r2SCAN run on SrTiF₆, (110)-oriented slab, about 9 Å thick (on the ordered crystal's own axes) finished: ionization potential = 8.40 eV
N12-SX run on (112̄0)-oriented Rb₂HfF₆ surface [P3̄m1], 9.1 Å film finished: ionization potential = 9.74 eV
LAK run on (0 0 1)-oriented MgCuP surface [P4/nmm], 6.1 Å film finished: ionization potential = 3.19 eV
WC run on PtTeCl₂, neutral Te on the Pt site (TePt) in a sheet, 32-atom cell finished: ionization potential = 6.59 eV
PBEsol run on (1 0 0)-oriented SrYAgSe₃ surface [P2₁/m], 8.0 Å film finished: ionization potential = 5.43 eV
r2SCAN+rVV10 run on (112̄0)-oriented ZnInAsTe surface [R3m], 10.7 Å film finished: ionization potential = 5.26 eV
r2SCAN run on (0 1 0)-oriented CuCd₂InSe₄ surface [Cm], 10.5 Å film finished: ionization potential = 5.01 eV
SOGGA run on (112̄0)-oriented CdIn₄As₄Se surface [R3m], 8.6 Å film finished: ionization potential = 4.96 eV
r2SCAN+D3(BJ) run on (112̄0)-oriented InBSb₂ surface [P3m1], 6.1 Å film finished: ionization potential = 4.04 eV
r2SCAN+rVV10 run on SnZrO3 [R-3], sheet, 2 layers finished: ionization potential = 5.28 eV
PBEsol run on (0 0 1)-oriented Pb₄SSe₂Te surface [C2/m], 7.1 Å film (remark: doubtful: the cell's symmetry or starting geometry may have kept it from a lower structure) finished: ionization potential = 5.15 eV
TM run on Hf₃Se₄Te₂ [C2/m], two-dimensional (2D) nanosheet, 1 layer finished: ionization potential = 4.97 eV
r2SCAN run on (1 0 0)-oriented CaTiN₂ surface [Pmmn], 9.0 Å film finished: ionization potential = 3.81 eV
HISS run on SiS₂, two-dimensional (2D) nanosheet finished: ionization potential = 7.47 eV
rVV10 run on WMoS₃Se [Pmc2₁], two-dimensional (2D) nanosheet, 2 layers (remark: doubtful) finished: ionization potential = 5.79 eV
LDA run on Bi₂Se₂Te [R3m], two-dimensional (2D) nanosheet, 1 layer (remark: doubtful) finished: ionization potential = 5.46 eV
HSE06+D3 run on Al2Si2P3Br3 [P31m], sheet, 2 layers (remark: doubtful) finished: ionization potential = 6.65 eV
r2SCAN-L run on ScTeI [P3m1], sheet, 2 layers (remark: doubtful) finished: ionization potential = 4.47 eV
HISS run on (0 1 0)-oriented Al₂AsSb surface [Pmc2₁], 7.2 Å film finished: ionization potential = 5.40 eV
r2SCAN+SOC run on Ta2S3 [P21/m], (110) surface, 5.7 Å film finished: ionization potential = 4.57 eV
HSE06 run on (1 1 0)-oriented La₂OSe₂ surface [Cmc2₁], 8.0 Å film finished: ionization potential = 5.55 eV
HISS+SOC run on (1 0 0)-oriented ScTaO₄ surface [Pmn2₁], 3.9 Å film finished: ionization potential = 9.39 eV
revTPSS run on (1 0 0)-oriented Pb₄SnS₃Se₂ surface [Imm2], 8.4 Å film finished: ionization potential = 4.58 eV
r2SCAN run on (0 1 0)-oriented MgBeSe₂ surface [Cm], 5.8 Å film finished: ionization potential = 6.17 eV
HISS run on (1 1 0)-oriented polar orthorhombic HfO₂ surface [Pca2₁], 3.6 Å film finished: ionization potential = 8.03 eV
TASK run on (1 0 0)-oriented MgHgS₂ surface [Pna2₁], 3.5 Å film finished: ionization potential = 5.98 eV
r2SCAN+D4 run on Rb2CdCl2Br2 [I4/mmm], (100) surface, 10.4 Å film finished: ionization potential = 6.31 eV
r2SCAN+rVV10 run on (0 1 0)-oriented Mg₂C₃ surface [C2/m], 7.0 Å film finished: ionization potential = 4.24 eV
r2SCAN run on (0 1 0)-oriented ScAuSnS₂Se surface [Cmcm], 21.0 Å film finished: ionization potential = 4.90 eV
WC run on NaAuI3 [C2/m], (100) surface, 11.0 Å film finished: ionization potential = 5.69 eV
PBEsol run on (0 0 1)-oriented MgS₂ surface [Pa3̄], 6.1 Å film finished: ionization potential = 5.66 eV
optB88-vdW run on SnO₂ [P3̄m1], two-dimensional (2D) nanosheet, 1 layer finished: ionization potential = 8.47 eV [lab value: SnO2 (P42/mnm): ionisation energy = 8.6 eV]